Simulation summary

- Sr2CoTaO6 (Fm-3m), at 300 K: r2SCAN+U frequency at 50% cumulative lattice thermal conductivity 121 cm⁻¹, frequency at 90% cumulative lattice thermal conductivity 358 cm⁻¹
- ZnIr2Te4 (Fd-3m), at 600 K: r2SCAN+rVV10 frequency at 50% cumulative lattice thermal conductivity 36 cm⁻¹, frequency at 90% cumulative lattice thermal conductivity 95 cm⁻¹
- ordered CdTe0.2S0.8 (No. 119), absolute temperature 300 K: r2SCAN+rVV10 frequency at 50% cumulative lattice thermal conductivity 34 cm⁻¹, frequency at 90% cumulative lattice thermal conductivity 92 cm⁻¹
- ErMnO3 (No. 62), absolute temperature 600 K: r2SCAN+U frequency at 50% cumulative lattice thermal conductivity 66 cm⁻¹, frequency at 90% cumulative lattice thermal conductivity 430 cm⁻¹
- LaNiSb (F-43m), at 300 K: r2SCAN frequency at 50% cumulative lattice thermal conductivity 71 cm⁻¹, frequency at 90% cumulative lattice thermal conductivity 147 cm⁻¹
- Bi2CoRuO8 (No. 65), absolute temperature 600 K: r2SCAN+U frequency at 50% cumulative lattice thermal conductivity 67 cm⁻¹, frequency at 90% cumulative lattice thermal conductivity 170 cm⁻¹
- Sc2InIrO8 (No. 65), absolute temperature 600 K: r2SCAN frequency at 50% cumulative lattice thermal conductivity 68 cm⁻¹, frequency at 90% cumulative lattice thermal conductivity 207 cm⁻¹
- ordered InAs0.875P0.125 (No. 216), absolute temperature 300 K: r2SCAN+rVV10 frequency at 50% cumulative lattice thermal conductivity 31 cm⁻¹, frequency at 90% cumulative lattice thermal conductivity 60 cm⁻¹
- CoGeRuO6 (No. 163), absolute temperature 600 K: r2SCAN+U frequency at 50% cumulative lattice thermal conductivity 79 cm⁻¹, frequency at 90% cumulative lattice thermal conductivity 204 cm⁻¹
- Ba2FeAs2O6 (No. 12), absolute temperature 300 K: r2SCAN+U frequency at 50% cumulative lattice thermal conductivity 38 cm⁻¹, frequency at 90% cumulative lattice thermal conductivity 145 cm⁻¹
- BiRuS (No. 14), absolute temperature 300 K: r2SCAN frequency at 50% cumulative lattice thermal conductivity 41 cm⁻¹, frequency at 90% cumulative lattice thermal conductivity 79 cm⁻¹
- YAlSe3 (No. 36), absolute temperature 600 K: r2SCAN+rVV10 frequency at 50% cumulative lattice thermal conductivity 34 cm⁻¹, frequency at 90% cumulative lattice thermal conductivity 114 cm⁻¹
- chalcopyrite ZnGeN2, absolute temperature 300 K: r2SCAN frequency at 50% cumulative lattice thermal conductivity 79 cm⁻¹, frequency at 90% cumulative lattice thermal conductivity 166 cm⁻¹
- Hf2TiPt4Sb4 (No. 121), absolute temperature 300 K: r2SCAN frequency at 50% cumulative lattice thermal conductivity 42 cm⁻¹, frequency at 90% cumulative lattice thermal conductivity 91 cm⁻¹
- Ba3PdSn2O9 (No. 164), absolute temperature 300 K: r2SCAN frequency at 50% cumulative lattice thermal conductivity 86 cm⁻¹, frequency at 90% cumulative lattice thermal conductivity 331 cm⁻¹
- T′-Nd2CuO4, absolute temperature 300 K: r2SCAN frequency at 50% cumulative lattice thermal conductivity 86 cm⁻¹, frequency at 90% cumulative lattice thermal conductivity 405 cm⁻¹
- Nb3Si (No. 82), absolute temperature 300 K: r2SCAN frequency at 50% cumulative lattice thermal conductivity 58 cm⁻¹, frequency at 90% cumulative lattice thermal conductivity 132 cm⁻¹
- Cs3GdSb2O6 (No. 164), absolute temperature 600 K: r2SCAN frequency at 50% cumulative lattice thermal conductivity 34 cm⁻¹, frequency at 90% cumulative lattice thermal conductivity 139 cm⁻¹
- Ba2P2S6 (No. 14), absolute temperature 600 K: r2SCAN+rVV10 frequency at 50% cumulative lattice thermal conductivity 28 cm⁻¹, frequency at 90% cumulative lattice thermal conductivity 66 cm⁻¹
- CaFe3O(PO4)3 (No. 11), absolute temperature 600 K: r2SCAN+U frequency at 50% cumulative lattice thermal conductivity 64 cm⁻¹, frequency at 90% cumulative lattice thermal conductivity 258 cm⁻¹
- Ba6Te5S (No. 12), absolute temperature 600 K: r2SCAN+rVV10 frequency at 50% cumulative lattice thermal conductivity 34 cm⁻¹, frequency at 90% cumulative lattice thermal conductivity 73 cm⁻¹
- ZnCrN2 (No. 33), absolute temperature 600 K: r2SCAN frequency at 50% cumulative lattice thermal conductivity 69 cm⁻¹, frequency at 90% cumulative lattice thermal conductivity 122 cm⁻¹
- Ca6Sn2NH (No. 225), absolute temperature 300 K: r2SCAN frequency at 50% cumulative lattice thermal conductivity 61 cm⁻¹, frequency at 90% cumulative lattice thermal conductivity 144 cm⁻¹
- NaHF2 (No. 58), absolute temperature 300 K: r2SCAN frequency at 50% cumulative lattice thermal conductivity 82 cm⁻¹, frequency at 90% cumulative lattice thermal conductivity 167 cm⁻¹
- La3Si2O8F (C2/c), at 300 K: r2SCAN frequency at 50% cumulative lattice thermal conductivity 49 cm⁻¹, frequency at 90% cumulative lattice thermal conductivity 277 cm⁻¹
- tychite (Na6Mg2(CO3)4(SO4)), absolute temperature 300 K: r2SCAN frequency at 50% cumulative lattice thermal conductivity 53 cm⁻¹, frequency at 90% cumulative lattice thermal conductivity 170 cm⁻¹
- perovskite CaIrO3, absolute temperature 300 K: r2SCAN frequency at 50% cumulative lattice thermal conductivity 73 cm⁻¹, frequency at 90% cumulative lattice thermal conductivity 185 cm⁻¹
- FeAlO(PO4) (No. 14), absolute temperature 300 K: r2SCAN+U frequency at 50% cumulative lattice thermal conductivity 58 cm⁻¹, frequency at 90% cumulative lattice thermal conductivity 173 cm⁻¹
- 2H-CuGaO2 (No. 194), absolute temperature 600 K: r2SCAN frequency at 50% cumulative lattice thermal conductivity 69 cm⁻¹, frequency at 90% cumulative lattice thermal conductivity 225 cm⁻¹
- FeIn2TeSe3 (P1), at 300 K: r2SCAN+rVV10 frequency at 50% cumulative lattice thermal conductivity 30 cm⁻¹, frequency at 90% cumulative lattice thermal conductivity 56 cm⁻¹
- GeAsTe (No. 52), absolute temperature 600 K: r2SCAN+rVV10 frequency at 50% cumulative lattice thermal conductivity 27 cm⁻¹, frequency at 90% cumulative lattice thermal conductivity 84 cm⁻¹
- Nb3Te4 (No. 176), absolute temperature 600 K: r2SCAN+rVV10 frequency at 50% cumulative lattice thermal conductivity 38 cm⁻¹, frequency at 90% cumulative lattice thermal conductivity 100 cm⁻¹